First-principles data

DFT (LDA) run on S in P3₁21 (remark: doubtful: it relaxed to a cell whose proportions differ from the given one's by over 8%) finished: hole mass (harmonic mean over directions) = 0.553 m_e
DFT (LDA) run on Mg₂ZnCdCl₈ in P1̄ (remark: doubtful) finished: hole mass (harmonic mean over directions) = 1.246 m_e
PBE+D3(BJ) run on Bi2Sb2S3Te3 in C2/m, sheet, 1 layer finished: hole mass (harmonic mean over directions) = 0.769 m_e
DFT-PBE run on Cs₃OI in P6₃/mmc (remark: doubtful) finished: hole mass (harmonic mean over directions) = 2.885 m_e